Computed values

When YPd2Si2 (I4/mmm) is calculated with r²SCAN, the rms displacement at 298 K (Y, c) is 0.078 Å, the rms displacement at 298 K (Y, perpendicular to c) is 0.077 Å, the rms displacement at 298 K (Pd, c) is 0.082 Å, the rms displacement at 298 K (Pd, perpendicular to c) is 0.077 Å, the rms displacement at 298 K (Si, c) is 0.074 Å and the rms displacement at 298 K (Si, perpendicular to c) is 0.077 Å.

We ran r2SCAN+rVV10 on Ga2Se5 (I4/m) (600 K) and found that its lattice thermal conductivity is 1.8 W/(m K), its isotopically pure lattice thermal conductivity is 1.8 W/(m K), its lattice thermal conductivity in 100 nm grains is 1.3 W/(m K), its lattice thermal diffusivity is 1.1 mm²/s, its isochoric heat capacity is 1.68 MJ/(m³ K) and its heat capacity weighted anharmonic linewidth percent of frequency is 4.8.

We ran r²SCAN on Ba3IrO6 (Fm-3m) (remark: has imaginary modes) and found that its most imaginary phonon frequency is -147 cm-1 and its highest phonon frequency is 777 cm-1.

When FeSi-type ruthenium monosilicide (P2_13) is calculated with r²SCAN, the band gap's slope at 300 K (by thermal expansion) is -0.01 meV/K, the band gap's zero point shift (by thermal expansion) is -2 meV and the band gap's shift at 300 K (by thermal expansion) is -4 meV.

We ran HSE06+SOC on n-type conduction in Sn2TeSe6 (C2/m) and found that its Seebeck coefficient at 900 K (doping 1e+18 per cm³) is -148 μV/K, its Seebeck coefficient at 900 K (doping 1e+19 per cm³) is -368 μV/K, its Seebeck coefficient at 900 K (doping 1e+20 per cm³) is -244 μV/K and its Seebeck coefficient at 900 K (doping 1e+21 per cm³) is -85 μV/K.

When Ni2InSbO6 (R3) is calculated with r2SCAN+U and HSE06, the highest polar longitudinal frequency is 699 cm-1.

We ran HSE06+SOC on B20 PdGa and found that its undoped Seebeck coefficient (300 K) is 8 μV/K, its undoped Seebeck coefficient (600 K) is 16 μV/K and its undoped Seebeck coefficient (900 K) is 23 μV/K.

We ran r²SCAN on Ca2IrPdZn (Imm2) and found that its phonon-limited resistivity at 300 K is 14 μΩ cm.

We ran HSE06+SOC on hole-type charge carriers in Ba3SrSi8O8N8 (P1) and found that its Seebeck coefficient at 300 K (doping 1e+18 per cm³) is 596 μV/K, its Seebeck coefficient at 300 K (doping 1e+19 per cm³) is 398 μV/K, its Seebeck coefficient at 300 K (doping 1e+20 per cm³) is 202 μV/K and its Seebeck coefficient at 300 K (doping 1e+21 per cm³) is 60 μV/K.

When tetragonal Nd2MoO6 (I4_1/acd) (600 K) is calculated with r²SCAN, the lattice thermal conductivity (a) is 2.2 W/(m K), the lattice thermal conductivity (b) is 2.2 W/(m K) and the lattice thermal conductivity (c) is 1.4 W/(m K).

We ran r²SCAN on barium hexagallate (P6_3mc) (600 K) and found that its lattice thermal conductivity within one 100 nm grain (a) is 2.1 W/(m K), its lattice thermal conductivity within one 100 nm grain (b) is 2.1 W/(m K) and its lattice thermal conductivity within one 100 nm grain (c) is 1.6 W/(m K).

When double perovskite Sr2NdBiO6 (300 K) is calculated with r²SCAN, the lattice thermal conductivity within one 100 nm grain (a) is 1.9 W/(m K), the lattice thermal conductivity within one 100 nm grain (b) is 1.9 W/(m K) and the lattice thermal conductivity within one 100 nm grain (c) is 1.8 W/(m K).